Calculated properties

Zn2TeO5 [C2/c] (at 300 K) was studied in DFT (r2SCAN), where its median free path of the heat carriers equals 13 nm, its v_median of heat-carrying phonons equals 2.6 km/s and its median relaxation time of heat-carrying phonons equals 4.4 ps.